DFT results

At the r2SCAN level, V5TiC4 [C2/m, no. 12] shows a minimum vanadium–carbon bond distance d_min of 2.01 Å and a minimum titanium–carbon bond distance d_min of 2.10 Å. At the r2SCAN+rVV10 level, Ba5As3 [C2/m, no. 12] shows a minimum barium–arsenic bond distance d_min of 3.22 Å. At the r2SCAN level, V3Ni4Pt [I4/mmm] shows a minimum vanadium–nickel bond distance d_min of 2.52 Å and a minimum vanadium–platinum bond distance d_min of 2.54 Å. According to r2SCAN, Al9IrBa [P6_3/mmc, no. 194] has a minimum iridium–aluminum bond distance d_min of 2.54 Å and a minimum barium–aluminum bond distance d_min of 3.41 Å. At the r2SCAN+U level, NpY2O6 [Immm, no. 71] shows a minimum neptunium–oxygen bond distance d_min of 2.13 Å and a minimum yttrium–oxygen bond distance d_min of 2.28 Å. According to r2SCAN, ZrMg6Y2 [P6/mmm, no. 191] has a shortest Mg–Mg bond length of 2.89 Å, a shortest Y–Y bond length of 3.28 Å and a shortest Zr–Zr bond length of 3.28 Å. At the r2SCAN level, Pt2Rh4Y2B [I4/mmm, no. 139] shows a minimum rhodium–boron bond distance d_min of 2.11 Å, a minimum platinum–boron bond distance d_min of 2.12 Å and a minimum yttrium–rhodium bond distance d_min of 2.90 Å. At the r2SCAN level, Nb4TaS8 [P6_3/mmc, no. 194] shows a minimum niobium–sulfur bond distance d_min of 2.45 Å and a minimum tantalum–sulfur bond distance d_min of 2.47 Å. According to r2SCAN, GaPdMg6Ba2 [R-3m, no. 166] has a minimum magnesium–palladium bond distance d_min of 2.56 Å, a minimum magnesium–gallium bond distance d_min of 2.78 Å and a minimum barium–magnesium bond distance d_min of 3.79 Å. According to r2SCAN, SnGa2Ca5 [I4/mcm, no. 140] has a shortest Ga–Ga bond length of 2.50 Å, a minimum calcium–gallium bond distance d_min of 3.13 Å and a minimum calcium–tin bond distance d_min of 3.39 Å. According to r2SCAN+U, mullite-type Mn2YbO5 has a minimum manganese–oxygen bond distance d_min of 1.86 Å and a minimum ytterbium–oxygen bond distance d_min of 2.30 Å. At the r2SCAN+rVV10 level, Na2HgZrSe4 [P2/m] shows a minimum zirconium–selenium bond distance d_min of 2.71 Å, a minimum mercury–selenium bond distance d_min of 2.75 Å and a minimum sodium–selenium bond distance d_min of 2.87 Å. According to r2SCAN, NbRuSr4O8 [Cmmm, no. 65] has a minimum niobium–oxygen bond distance d_min of 1.95 Å, a minimum ruthenium–oxygen bond distance d_min of 2.01 Å and a minimum strontium–oxygen bond distance d_min of 2.40 Å. According to r2SCAN+U, MnGaF5 [Immm] has a minimum gallium–fluorine bond distance d_min of 1.86 Å and a minimum manganese–fluorine bond distance d_min of 2.01 Å. At the r2SCAN level, Rb3AcNp2O9 [P-3m1] shows a minimum neptunium–oxygen bond distance d_min of 2.01 Å, a minimum actinium–oxygen bond distance d_min of 2.47 Å and a minimum rubidium–oxygen bond distance d_min of 3.08 Å. At the r2SCAN level, Au6Pd5Zr [Cmmm, no. 65] shows a minimum zirconium–palladium bond distance d_min of 2.81 Å and a minimum palladium–gold bond distance d_min of 2.83 Å.